Simulation summary

Calculations on LiMnAs in R-3m with r2SCAN meta-GGA yield a net magnetization of 0.0 μ_B/atom.
With r2SCAN meta-GGA, we obtain for Pt2Cu2BeSi in P4/mmm a net magnetization of 0.0 μ_B/atom.
Calculations on Cd2PbP2 in P-3m1 with r2SCAN meta-GGA yield a net magnetization of 0.0 μ_B/atom.
With r2SCAN+rVV10, we obtain for Sr8H8I5Br3 in Pm a net magnetization of 0.0 μ_B/atom.
With r2SCAN+rVV10, we obtain for delta-TaN in Fm-3m a net magnetization of 0.0 μ_B/atom.
With r2SCAN+rVV10, we obtain for Hg3Sb2O2F8 in P-1 a net magnetization of 0.0 μ_B/atom.
With r2SCAN+D4, we obtain for HfBr2F2 in I4/mmm a net magnetization of 0.0 μ_B/atom.
Calculations on Y4GaGe2 in I-42d with r2SCAN meta-GGA (remark: the magnetic order is undecided) yield a net magnetization of 0.1 μ_B/atom.
Calculations on Ti2H in Pmmm with r2SCAN meta-GGA (remark: the magnetic order is undecided) yield a net magnetization of 0.0 μ_B/atom.
With r2SCAN+rVV10, we obtain for Sr3Pd3GeP2 in P-6m2 a net magnetization of 0.0 μ_B/atom.
With r2SCAN+rVV10, we obtain for PtAl6 in P4/mmm a net magnetization of 0.0 μ_B/atom.
Calculations on Sc3NiC4 in Immm with r2SCAN+rVV10 yield a net magnetization of 0.0 μ_B/atom.
Calculations on Na3BaNiGe in P4/nmm with r2SCAN meta-GGA yield a net magnetization of 0.0 μ_B/atom.
Calculations on KTa2S4 in P2/m with r2SCAN+rVV10 yield a net magnetization of 0.0 μ_B/atom.
Calculations on PtRuO4 in Cmmm with r2SCAN meta-GGA yield a net magnetization of 0.0 μ_B/atom.
With r2SCAN meta-GGA, we obtain for PdSe2 in Pa-3 a net magnetization of 0.0 μ_B/atom.